Computed values

* hydroxylated wurtzite ZnO(0001), with 5.6 bridging OH per nm², HfCl4 adsorbed on a full inhibitor layer of butanethiol (bound by BuSH + OH* → C4H9S* + H2O; 5.5 per nm²), less one molecule per cell,, 1.44 nm² cell, gas at 10 Pa: transition-state theory on HSE06-D3(BJ)//r²SCAN+rVV10 (remark: not checked against measurements; the polar slab has an unscreened field; with estimated vibrations) log10 of the equilibrium fractional coverage of the molecular (non-dissociated) precursor state at 250 °C, ignoring its reactions -4.6
* a-SiO₂ (4.1 OH/nm²), dicarbonyl(cyclopentadienyl)cobalt adsorbed on a full inhibitor layer of bis(dimethylamino)dimethylsilane (bound by SiMe2(NMe2)2 + H* → SiC4H12N* + C2H7N; 2.1 per nm²), less one molecule per cell,, lateral cell area: 1.45 nm²: r²SCAN+rVV10 (remark: one patch of a glass that a learned potential made; the reference layer relaxed to a lower form; the slab has a lower form) d_min(H_molecule–O_surface) 2.38 Å, precursor Co height above the top non-hydrogen atom of the undisturbed layer -0.6 Å, Q_Bader(adsorbate) 0.00 e
* amorphous HfO2 with 6.7 OH per nm², (cyclopentadienyl)tris(dimethylamido)hafnium adsorbed on a full inhibitor layer of octylphosphonic acid (bound by OctPO3H2 + OH* → PC8H17O3* + H* + H2O; 5.0 per nm²), less one molecule per cell,, 1.19 nm² cell: r²SCAN+rVV10 (remark: not checked against measurements; one patch of a glass that a learned potential made; the reference layer relaxed to a lower form) molecular E_ads, negative for exothermic adsorption -0.77 eV
* Ru(0001) (clean surface), HfCl4 adsorbed on a full inhibitor layer of butyl(dimethylamino)dimethylsilane (bound by SiMe2(nBu)(NMe2) → SiC8H20N* + ½ H2; 1.9 per nm²), less one molecule per cell,, lateral cell area: 1.57 nm²: r²SCAN+rVV10 d_min(Cl_molecule–Ru_surface) 2.50 Å, d_min(Hf_molecule–Ru_surface) 2.50 Å, precursor Hf height above the top non-hydrogen atom of the undisturbed layer -4.6 Å, Q_Bader(adsorbate) -0.54 e
* a-Al₂O₃/O-Co(CO)₂* with 7.2 OH nm⁻², formed via O-H* + CoCp(CO)2 → O-Co(CO)₂* + CpH, H2 adsorbed, lateral cell area: 1.11 nm²: r²SCAN+rVV10 (remark: one patch of a glass that a learned potential made; the slab has a lower form) change in the cell's dipole moment on adsorption (positive if its positive end points outward) -0.01 e Å, ΔZPE for adsorption 0.08 eV, entropy change on adsorption (harmonic approximation, 250 °C, 1 bar) -85 J/(mol K)
* clean TiN(100), dicobalt hexacarbonyl tert-butylacetylene adsorbed on a full inhibitor layer of butanethiol (bound by BuSH → C4H9S* + ½ H2; 5.6 per nm²), lateral cell area: 1.78 nm²: r²SCAN+rVV10 (remark: not checked against measurements; its electronic state is in doubt; the reference layer relaxed to a lower form) molecular E_ads, negative for exothermic adsorption -0.59 eV
* Mo(110) with a (2×1) overlayer of 0.5 ML O in threefold hollow sites, MoO2Cl2 adsorbed on a full inhibitor layer of butanethiol (bound by BuSH → C4H9S* + ½ H2; 5.0 per nm²), less one molecule per cell,, lateral cell area: 1.82 nm²: optB88-vdW//r²SCAN+rVV10 (remark: not checked against measurements; the reference layer relaxed to a lower form) molecular E_ads, negative for exothermic adsorption -0.74 eV
* Cu(111) (clean surface), reaction HfCp(OMe)3 → Hf(OMe)3* + C5H5* (HfCp(OMe)3 = (cyclopentadienyl)trimethoxohafnium) at a full inhibitor layer of aniline (bound by aniline → C6H6N* + ½ H2; 5.4 per nm²), less one molecule per cell,, lateral cell area: 1.48 nm²: optB88-vdW//r²SCAN+rVV10 (remark: not checked against measurements; from a constrained structure, not a true saddle; the top may be a constrained point on the way into the layer) ETS relative to the separated reactants 1.27 eV, increase in TS energy caused by the inhibitor, relative to the uninhibited surface, each at its best site 1.49 eV
* Pt(111) (clean surface), reaction HfCl4 → HfCl3* + Cl* at a full inhibitor layer of butylphosphonic acid (bound by BuPO3H2 → PC4H10O3* + ½ H2; 4.8 per nm²), 1.67 nm² supercell, gas pressure 10 Pa: transition-state theory on optB88-vdW//r²SCAN+rVV10 (remark: not checked against measurements; from a constrained structure, not a true saddle; the inhibitors move aside, over an unknown barrier; with estimated vibrations) log10 of the rate constant from the adsorbed state in s⁻¹ at 250 °C -11.9
* amorphous WO₃ with an OH density of 4.1 nm⁻², as a model of native W oxide, reaction Mo(PhEt)2 → Mo(PhEt)* + PhEt (Mo(PhEt)2 = bis(ethylbenzene)molybdenum), 1.46 nm² supercell, gas pressure 10 Pa: transition-state theory on rev-vdW-DF2//r²SCAN+rVV10 (remark: this method missed its lab check on sticking probabilities; a lower path may exist; an upper limit; from a constrained structure, not a true saddle; its electronic state is in doubt; one patch of a glass that a learned potential made; with estimated vibrations) log10 of the reactive sticking probability at 250 °C -4.8
* W(110) (clean surface), reaction AlMe2(OiPr) → AlMe(OiPr)* + Me* (AlMe2(OiPr) = isopropoxodimethylaluminium) at a full inhibitor layer of butanethiol (bound by BuSH → C4H9S* + ½ H2; 6.1 per nm²), less one molecule per cell,, 1.48 nm² supercell, gas pressure 10 Pa: transition-state theory on r²SCAN+rVV10 (remark: not checked against measurements; from a constrained structure, not a true saddle; the inhibitors move aside, over an unknown barrier; the product can fall back, so it assumes a further step that takes 1 s; the reference layer relaxed to a lower form; the top may be a constrained point on the way into the layer; with estimated vibrations) log10 of the site-normalized net reaction rate in s⁻¹ at 150 °C, with competing channels neglected -4.3, log10 of the site-normalized net reaction rate in s⁻¹ at 250 °C, with competing channels neglected -5.8, log10 of the site-normalized net reaction rate in s⁻¹ at 350 °C, with competing channels neglected -7.4
* Si0.5Ge0.5(100)-(2×1), with one H on each dimer atom, reaction GeCl4 → GeCl3* + Cl* (opening one of the surface's Si-Ge bonds), 1.22 nm² cell, gas at 10 Pa: transition-state theory on optB88-vdW//r²SCAN+rVV10 (remark: r2SCAN+rVV10 missed its lab check on sticking probabilities; a lower path may exist; an upper limit; one random arrangement of the alloy; other bonds change too; the product can fall back, so it assumes a further step that takes 1 s; the product may have a lower form; with estimated vibrations) log10 of the site-normalized net reaction rate in s⁻¹ at 150 °C, with competing channels neglected -12.9, log10 of the site-normalized net reaction rate in s⁻¹ at 250 °C, with competing channels neglected -12.8, log10 of the site-normalized net reaction rate in s⁻¹ at 350 °C, with competing channels neglected -12.8, log10 of the site-normalized net reaction rate in s⁻¹ at 450 °C, with competing channels neglected -12.7
* amorphous Si2N2O with 1.7 NH2, 3.4 OH and 3.4 NH per nm², reaction N-H* + RuCp2 → N-Ru(C5H5)* + CpH (RuCp2 = bis(cyclopentadienyl)ruthenium), 1.18 nm² cell: r²SCAN+rVV10 (remark: not checked against measurements; its edge-sharing tetrahedra may be unusually reactive; one patch of a glass that a learned potential made; the slab has a lower form) adsorbed-product state energy with respect to the isolated reactants 0.89 eV, reaction energy from the separated reactants to the separated products 2.68 eV, product desorption energy 1.79 eV
* Ge(100)-(2×1), with one H on each dimer atom, reaction Ge-H* + Si2H6 → Ge-SiH3* + SiH4, 1.28 nm² cell, gas at 10 Pa: transition-state theory on rev-vdW-DF2//r²SCAN+rVV10 (remark: this method missed its lab check on sticking probabilities; other bonds change too; with estimated vibrations) log10 of the rate constant from the adsorbed state in s⁻¹ at 250 °C -3.7
* amorphous MoO₃ slab with a surface OH density of 4.1 per nm², modeling the native oxide on molybdenum, reaction O-H* + MoO2Cl2 → O-MoO2Cl* + HCl at a full inhibitor layer of bis(dimethylamino)dimethylsilane (bound by SiMe2(NMe2)2 + H* → SiC4H12N* + C2H7N; 2.0 per nm²), less one molecule per cell,, 1.46 nm² supercell, gas pressure 10 Pa: transition-state theory on HSE06-D3(BJ)//r²SCAN+rVV10 (remark: not checked against measurements; one patch of a glass that a learned potential made; with estimated vibrations) Arrhenius activation energy for reaction from the adsorbed state (400 °C) 0.49 eV, log10 of the rate constant from the adsorbed state in s⁻¹ at 400 °C 8.4, log10(k_rev/s⁻¹) at 400 °C 9.0, log10 of the reactive sticking probability at 400 °C -2.9
* a-Si₃N₄ with 4.3 NH₂/nm² and 4.3 NH/nm², bis(ethylcyclopentadienyl)ruthenium adsorbed on a full inhibitor layer of octylphosphonic acid (bound by OctPO3H2 + NH2* → PC8H18O3* + NH3; 4.3 per nm²), lateral cell area: 1.16 nm²: optB88-vdW//r²SCAN+rVV10 (remark: not checked against measurements; one patch of a glass that a learned potential made; the slab has a lower form) molecular E_ads, negative for exothermic adsorption -0.82 eV